Simulation summary

1. tetragonal Ta (elemental tantalum) (P4_2/mnm), C–vacancy complex, the lowest of the inequivalent Ta sites, C next to 7 Ta, host Ta displaced off the lattice sites: PBEsol on rescaled r2SCAN geometries (remark: not checked against measurements; includes the vacancy's move to another kind of site) binding energy of interstitial C to the vacancy (positive if they attract, without zero-point energy) 0.40 eV, binding energy of interstitial C to the vacancy (positive if they attract, with zero-point energy from r2SCAN) 0.40 eV
2. hexagonal Co (cobalt metal) (P6_3/mmc), C–vacancy complex, ferromagnetic, C next to 5 Co: r2SCAN on rescaled RPBE geometries (remark: not checked against measurements; this functional tends to overestimate metals' moments) binding energy of interstitial C to the vacancy (positive if they attract, without zero-point energy) 0.30 eV, binding energy of interstitial C to the vacancy (positive if they attract, with zero-point energy from RPBE) 0.31 eV